DFT results

| formula | system | functional | remark | result |
|---|---|---|---|---|
| a-HfO2 with OH coverage of 6.7 nm⁻² | Hf atom (in C7H11HfN; bonded to N and 5 C, and to 3 O of the surface) of the adsorbed product of the step O-H* + O-Hf(C5H5)(NMe2)2* → (O)2Hf(C5H5)(NMe2)* + HNMe2 (earlier: HfCp(NMe2)3 binds at O-H and loses NMe2 as HNMe2), adsorbed at a surface density of 0.84 × 10¹⁴ per cm² | HSE06 ΔSCF on r2SCAN+rVV10 geometries | not checked against measurements; one small patch, and a learned potential made the glass; the product may have lower forms; less sure for a transition metal in a compound | core-level Hf 4f7/2 binding-energy shift (relative to Hf bonded to 3 N and 5 C in gaseous HfCp(NMe2)3) 0.14 eV |
| a-Si3N4 whose surface holds 4.3 F and 4.3 NH per nm² | Hf atom (bonded to 4 N, and to N of the surface) of intact adsorbed Hf(NMe2)4, adsorbed at a surface density of 0.86 × 10¹⁴ per cm² | HSE06 ΔSCF on r2SCAN+rVV10 geometries | not checked against measurements; one small patch, and a learned potential made the glass; the surface is metastable, as it has a lower form; less sure for a transition metal in a compound | core-level Hf 4f7/2 binding-energy shift (relative to Hf bonded to 4 N in gaseous Hf(NMe2)4) 0.53 eV |